Calculated properties

[r2SCAN+U] molybdenum ferrite (Fe₂MoO₄) in C2/m, #12: density = 5.64 g/cm³, decomposition energy ΔE_d (compound minus competing phases) = -7 meV/atom
[r2SCAN meta-GGA] Sc4Mg3Ag3 in Cmmm: density = 4.59 g/cm³, decomposition energy ΔE_d (compound minus competing phases) = 35 meV/atom, E_coh = 3.13 eV per atom, electronic DOS g(E_F) = 0.76 per eV per atom
[r2SCAN+rVV10] LuCuGe in P6₃mc, #186, non-spin-polarized: density = 9.89 g/cm³, E_coh = 4.99 eV per atom, electronic DOS g(E_F) = 0.116 per eV per atom
[r2SCAN meta-GGA] Cd₈Ru₃Nb₅O₂₈ in C2, #5: density = 6.43 g/cm³, decomposition energy ΔE_d (compound minus competing phases) = 15 meV/atom, E_coh = 5.08 eV per atom
[r2SCAN+rVV10] BaGa₂GeTe₅ in P1̄, #2: density = 5.44 g/cm³, decomposition energy ΔE_d (compound minus competing phases) = 40 meV/atom, E_coh = 3.46 eV per atom
[r2SCAN+U] NiCoIr₂O₆ in Pmn2₁, #31: density = 9.26 g/cm³, decomposition energy ΔE_d (compound minus competing phases) = 74 meV/atom, electronic DOS g(E_F) = 0.28 per eV per atom
[r2SCAN meta-GGA] Li₄Mg₂CdNb₂S₉ in C2/m, #12: density = 3.46 g/cm³, E_coh = 4.06 eV per atom
[r2SCAN meta-GGA] Zn2Al2O5 in P-4m2: density = 4.81 g/cm³, decomposition energy ΔE_d (compound minus competing phases) = 86 meV/atom, E_coh = 5.23 eV per atom
[r2SCAN meta-GGA] TmFe8Si4 in I4/mmm: density = 7.38 g/cm³, decomposition energy ΔE_d (compound minus competing phases) = 72 meV/atom, electronic DOS g(E_F) = 0.51 per eV per atom
[r2SCAN+rVV10] ordered AlGe₀.₅Si₀.₅Te₃ in Cm, #8: density = 5.17 g/cm³, decomposition energy ΔE_d (compound minus competing phases) = 0 meV/atom, E_coh = 3.45 eV per atom
[r2SCAN meta-GGA] Ti₂Mn₃CoGa₂ in Pn3̄m, #224: density = 7.02 g/cm³, decomposition energy ΔE_d (compound minus competing phases) = 68 meV/atom, E_coh = 3.98 eV per atom, electronic DOS g(E_F) = 0.55 per eV per atom
[r2SCAN meta-GGA] β-lithium gallate: density = 4.21 g/cm³, decomposition energy ΔE_d (compound minus competing phases) = -87 meV/atom, E_coh = 4.74 eV per atom [experiment: density = 4.19 g/cm³ (orthorhombic, class 2mm)]